Simulation summary

## ilmenite-type calcium metaplumbate
PBE0 results
calculated band gap: 3.66 eV

## Mn2CoIn in F-43m, (111)-plane biaxial strain: -1.5%
optPBE-vdW results
remark: not the ground state
calculated band gap: 0.00 eV